| Crystal | Symmetry | Theory | Ordinary index no at 589 nm (E ⊥ c) | n (E ∥ c, λ = 589 nm) |
|---|---|---|---|---|
| YKO2 | No. 194 | r2SCAN shifted to the HSE06 gap | 1.86 | 1.78 |